First-principles data

| Compound | Symmetry | Method | Calculated smallest valence-to-conduction band separation at the same k-point [eV] | D_calc [g cm⁻³] |
|---|---|---|---|---|
| MgCdS2 | I-42d | HSE06+D3 | 3.37 | 3.61 |